Crystal & Space group & System & experiment & Theory & Remark & Result \\
\hline
Sr$_2$TaN$_3$ & Cmc2$_1$, orthorhombic & electron carriers & - & HSE06+SOC & - & Seebeck coefficient at 900 K (doping 1e+18 per cm³) -565 μV/K; Seebeck coefficient at 900 K (doping 1e+19 per cm³) -368 μV/K; Seebeck coefficient at 900 K (doping 1e+20 per cm³) -188 μV/K; Seebeck coefficient at 900 K (doping 1e+21 per cm³) -100 μV/K \\
Ca$_6$ZrO$_8$ & Fm$\bar{3}$m, cubic & electron carriers & - & r2SCAN+SOC & - & Seebeck coefficient at 900 K (doping 1e+18 per cm³) -708 μV/K; Seebeck coefficient at 900 K (doping 1e+19 per cm³) -510 μV/K; Seebeck coefficient at 900 K (doping 1e+20 per cm³) -314 μV/K; Seebeck coefficient at 900 K (doping 1e+21 per cm³) -136 μV/K \\
V$_3$As$_2$O$_9$ & P4bm, tetragonal & 300 K & - & r2SCAN+U+rVV10 & - & median free path (heat carriers) 69 nm; median speed (heat carriers) 3.5 km/s; median lifetime (heat carriers) 15 ps \\
zinc gallium telluride (ZnGa$_2$Te$_4$) & I$\bar{4}$2m, tetragonal & 600 K & - & r2SCAN+rVV10 & - & lattice thermal conductivity (a) 3.2 W/(m K); lattice thermal conductivity (b) 3.2 W/(m K); lattice thermal conductivity (c) 2.5 W/(m K) \\
YPt$_2$B & P6$_2$22, hexagonal & electron carriers & - & r2SCAN+SOC & The undoped crystal's own electrons and holes change the coefficient by 10 μV/K or more up to 10²⁰ per cm³ at 300 K, up to 10²¹ at 600 K and up to 10²¹ at 900 K, and the second set's often at heavier doping and lower temperature too. Those values hang on the overlap, and on giving electrons and holes the same relaxation time. r2SCAN can close a real gap. HSE06 gives these bands no gap & Seebeck coefficient at 900 K (doping 1e+18 per cm³) -30 μV/K; Seebeck coefficient at 900 K (doping 1e+19 per cm³) -30 μV/K; Seebeck coefficient at 900 K (doping 1e+20 per cm³) -34 μV/K; Seebeck coefficient at 900 K (doping 1e+21 per cm³) -59 μV/K \\
Zn$_3$GaCr$_8$S$_{16}$ & R3m, rhombohedral & - & - & r²SCAN & - & mean phonon frequency (Zn) 149 cm-1; mean phonon frequency (Ga) 171 cm-1; mean phonon frequency (Cr) 237 cm-1; mean phonon frequency (S) 276 cm-1 \\
B8O & Pm & - & - & r²SCAN & - & vibrational free energy (50 K) 138 meV/atom; vibrational free energy (100 K) 138 meV/atom; vibrational free energy (200 K) 136 meV/atom; vibrational free energy (298 K) 133 meV/atom; vibrational free energy (600 K) 100 meV/atom; vibrational free energy (1000 K) 11 meV/atom \\
La15GdO24 & C2 & - & - & r²SCAN & - & rms displacement at 298 K (O, a) 0.088 Å; rms displacement at 298 K (O, b) 0.088 Å; rms displacement at 298 K (O, c) 0.088 Å \\
Mg$_3$Si$_4$O$_{10}$(OH)$_2$ & P$\bar{1}$, triclinic & - & refractive index = 1.59 (talc, at 589 nm, anisotropic crystal), size of the birefringence = 0.05 (talc, at 589 nm, gamma minus alpha) & r2SCAN and r2SCAN+rVV10 & - & electronic permittivity 2.50; ionic permittivity 2.79; refractive index 1.58; birefringence 0.043; reflectance below the gap 0.050; electronic polarisability 17.6 Å³ per formula unit \\
WMoO$_4$ & Cmmm, orthorhombic & - & - & r2SCAN+U & - & mean phonon frequency (W) 181 cm-1; mean phonon frequency (Mo) 237 cm-1; mean phonon frequency (O) 470 cm-1 \\
CaAl$_2$Te$_4$ & P4/nbm, tetragonal & electron carriers & - & HSE06+SOC & - & Seebeck coefficient at 900 K (doping 1e+18 per cm³) -522 μV/K; Seebeck coefficient at 900 K (doping 1e+19 per cm³) -329 μV/K; Seebeck coefficient at 900 K (doping 1e+20 per cm³) -164 μV/K \\
Gd2W3O12 & Pbcn & - & - & r2SCAN and HSE06 & - & strongest infrared line 826 cm-1; strongest infrared line's intensity 4083 km/mol; total infrared intensity 14624 km/mol; highest polar longitudinal frequency 1002 cm-1 \\